{"formula": "film of NbNi3 on 4H-SiC(0001)", "xc": "r²SCAN with HSE06 band edges", "remark": "this method failed its lab check", "electron barrier [eV]": 1.52, "hole barrier [eV]": 1.62}
{"formula": "HfRu(100) grown on strontium oxide (100)", "xc": "r²SCAN+rVV10", "remark": "this method failed a lab check: work of separation", "work of separation [J/m²]": 1.30}
{"formula": "PtTe on ZnS(110)", "xc": "r²SCAN", "interface energy [J/m²]": 1.06}
{"formula": "LaMg2(100) grown on magnesium oxide (100)", "xc": "r²SCAN+rVV10", "shortest distance across [Å]": 2.05, "interface dipole [eV]": 1.39}